We ran SevenNet-l3i5 (machine-learned potential) on Pb4BiSbBr2 (P-1) and found that its isotropic aggregate VS is 0.929 km s⁻¹ and its Debye temperature ΘD from the average sound velocity is 95.69 K. We ran MACE-MPA-0 (machine-learned potential) on Ti2TaMo5 (P42/mmc) and found that its isotropic aggregate VS is 2.493 km s⁻¹ and its Debye temperature ΘD from the average sound velocity is 331.2 K. Measurements on unstrained NiMn (L1_0, P4/mmm) find a Debye temperature of 422 K (calorimetric, low-temperature specific heat). When L10 NiMn (in the RuMn lattice) is calculated with GGA-PBEsol, the isotropic aggregate VS is 3.077 km s⁻¹ and the Debye temperature ΘD from the average sound velocity is 439.0 K. We ran GGA-PBEsol on KAuCdSe2 (P2/c) and found that its isotropic aggregate VS is 1.088 km s⁻¹ and its Debye temperature ΘD from the average sound velocity is 120.2 K. We ran r²SCAN on In4Al2PAs5 (P3m1) and found that its isotropic aggregate VS is 2.619 km s⁻¹ and its Debye temperature ΘD from the average sound velocity is 293.1 K. When Cr7Pb (I4/mmm) (in the Cr7Ga lattice) is calculated with GGA-PBEsol (remark: doubtful), the isotropic aggregate VS is 3.284 km s⁻¹ and the Debye temperature ΘD from the average sound velocity is 483.4 K. We ran r²SCAN on ordered Hf0.5Zr0.5Fe2 (P-3m1) (in the HfTiFe4 lattice) and found that its isotropic aggregate VS is 3.150 km s⁻¹ and its Debye temperature ΘD from the average sound velocity is 434.0 K. When CaLaGdCu6 (P6/mmm) is calculated with PET-OMat-S (machine-learned potential), the isotropic aggregate VS is 1.619 km s⁻¹ and the Debye temperature ΘD from the average sound velocity is 200.8 K. We ran r²SCAN on ordered In0.5Al0.5Sb0.5As0.5 (P3m1) and found that its isotropic aggregate VS is 2.480 km s⁻¹ and its Debye temperature ΘD from the average sound velocity is 267.9 K. We ran r²SCAN on MnFe2PdPt2 (P4mm) (remark: not the ground state) and found that its isotropic aggregate VS is 2.475 km s⁻¹ and its Debye temperature ΘD from the average sound velocity is 340.5 K. We ran PBEsol+D3 on Li2S (Pnma) and found that its isotropic aggregate VS is 4.071 km s⁻¹ and its Debye temperature ΘD from the average sound velocity is 562.0 K. When NiAs-type CrS (in the TiS lattice) is calculated with r²SCAN, the isotropic aggregate VS is 3.375 km s⁻¹ and the Debye temperature ΘD from the average sound velocity is 438.8 K. We ran MACE-MPA-0 (machine-learned potential) on Cu2ZnGaTe4 (Aem2) and found that its isotropic aggregate VS is 1.774 km s⁻¹ and its Debye temperature ΘD from the average sound velocity is 194.4 K. We ran PET-OMat-S (machine-learned potential) on Zr2TeSe (P-1) and found that its isotropic aggregate VS is 2.826 km s⁻¹ and its Debye temperature ΘD from the average sound velocity is 331.6 K. We ran MACE-MPA-0+D3(BJ) (machine-learned potential) on Y2S2Se (C2/m) and found that its isotropic aggregate VS is 2.528 km s⁻¹ and its Debye temperature ΘD from the average sound velocity is 282.1 K. We ran GGA-PBEsol on Sc4PtCo2Ga (R-3m) and found that its isotropic aggregate VS is 2.654 km s⁻¹ and its Debye temperature ΘD from the average sound velocity is 348.8 K. We ran GGA-PBEsol on Ag3BrI2 (Imm2) and found that its isotropic aggregate VS is 0.997 km s⁻¹ and its Debye temperature ΘD from the average sound velocity is 106.3 K. When TiNb2Ru4Al (R3m) (R3m atomic arrangement with 25% mixed pairs) is calculated with SevenNet-l3i5 (machine-learned potential), the isotropic aggregate VS is 2.253 km s⁻¹ and the Debye temperature ΘD from the average sound velocity is 307.2 K. We ran GGA-PBEsol on GdCoGe3 (I4mm) and found that its isotropic aggregate VS is 2.572 km s⁻¹ and its Debye temperature ΘD from the average sound velocity is 330.4 K. We ran GGA-PBEsol on Co3Pd2 (P4/mmm) (in the Co3Ni2 lattice) and found that its isotropic aggregate VS is 3.790 km s⁻¹ and its Debye temperature ΘD from the average sound velocity is 579.2 K. We ran SevenNet-0 (machine-learned potential) on Sc4Bi3Se (Pm-3m) (Immm atomic arrangement with 50% mixed pairs) and found that its isotropic aggregate VS is 1.791 km s⁻¹ and its Debye temperature ΘD from the average sound velocity is 202.6 K. When In4Ga2P3As3 (P-4m2) is calculated with SG4, the isotropic aggregate VS is 2.521 km s⁻¹ and the Debye temperature ΘD from the average sound velocity is 287.4 K. We ran r²SCAN on TiV2Fe (Immm) and found that its isotropic aggregate VS is 3.732 km s⁻¹ and its Debye temperature ΘD from the average sound velocity is 528.0 K. When ordered ScAs0.5Sb0.5 (P4/mmm) is calculated with GGA-PBEsol, the isotropic aggregate VS is 2.928 km s⁻¹ and the Debye temperature ΘD from the average sound velocity is 344.4 K. We ran GGA-PBEsol on EuMgAl3 (I-4m2) and found that its isotropic aggregate VS is 3.166 km s⁻¹ and its Debye temperature ΘD from the average sound velocity is 373.3 K. We ran PET-OMat-S (machine-learned potential) on Ni2MnSb (P42/mmc) and found that its isotropic aggregate VS is 1.883 km s⁻¹ and its Debye temperature ΘD from the average sound velocity is 260.4 K. When B2NP (Pmn21) is calculated with GGA-PBEsol, the isotropic aggregate VS is 7.964 km s⁻¹ and the Debye temperature ΘD from the average sound velocity is 1274 K. When Ba3SiSe (Imma) is calculated with r²SCAN, the isotropic aggregate VS is 1.508 km s⁻¹ and the Debye temperature ΘD from the average sound velocity is 143.2 K. We ran GGA-PBEsol on Li2CdSiS2Se2 (C2) and found that its isotropic aggregate VS is 2.156 km s⁻¹ and its Debye temperature ΘD from the average sound velocity is 258.0 K. We ran r²SCAN on Sc5MnPd4 (P4/mmm) and found that its isotropic aggregate VS is 2.543 km s⁻¹ and its Debye temperature ΘD from the average sound velocity is 322.6 K. When GdPdGe (P-62m) is calculated with GGA-PBEsol, the isotropic aggregate VS is 2.230 km s⁻¹ and the Debye temperature ΘD from the average sound velocity is 277.4 K. When chalcopyrite AgAlS2 is calculated with r²SCAN, the isotropic aggregate VS is 2.292 km s⁻¹ and the Debye temperature ΘD from the average sound velocity is 278.1 K.